With DFT-PBEsol, we obtain for randomly distributed Cu_Mo substitutional defects in Mo in #229 (12.0 defects per 100 lattice sites) a typical Cu–Cu nearest-neighbor distance of 2.88 angstrom, a typical nearest-neighbor distance from Cu to Mo of 2.67 angstrom and a typical Mo–Mo nearest-neighbor distance of 2.63 angstrom.
Calculations on randomly distributed Cu_Si substitutional defects in NiSi2 in #225 (5.8 defects per 100 lattice sites, i.e. 9% of the Si sublattice) with DFT-PBEsol yield a typical Cu–Cu nearest-neighbor distance of 3.80 angstrom, a typical nearest-neighbor distance from Cu to Ni of 2.42 angstrom, a typical nearest-neighbor distance from Cu to Si of 2.54 angstrom, a typical Ni–Ni nearest-neighbor distance of 3.68 angstrom, a typical nearest-neighbor distance from Ni to Si of 2.28 angstrom and a typical Si–Si nearest-neighbor distance of 2.66 angstrom.